MgC6 [P6/mmm] was studied in PET-OMat-S (machine-learned potential), where its energy of formation equals 0.08 eV/atom.
Within PET-OMat-S (machine-learned potential), Pd6Si2Ge [P-6, No. 174] is found to have an energy of formation of -0.65 eV/atom.
Mg2TiSiO6 [R-3] (R-3 order with 0% unlike pairs) was studied in r²SCAN, where its energy of formation equals -3.12 eV/atom.
Within PET-OMAD-S (machine-learned potential), ZnSnSb2 [I-42d] is found to have an energy of formation of -0.02 eV/atom.
Within revPBE, SnSb2S2Te2 [I-4m2, No. 119] (remark: doubtful: it includes the strain energy of another functional's geometry) is found to have an energy of formation of -0.01 eV/atom.
Within r²SCAN+rVV10, GeZnO2 [Pmc21, No. 26] (remark: doubtful: it includes the strain energy of another functional's geometry) is found to have an energy of formation of -1.43 eV/atom.
Within SevenNet-l3i5 (machine-learned potential), CoAg [Pm-3m, No. 221] is found to have an energy of formation of 0.53 eV/atom.
InScZnO4 [R3m, No. 160] was studied in MACE-MPA-0+D3(BJ) (machine-learned potential), where its energy of formation equals -2.38 eV/atom.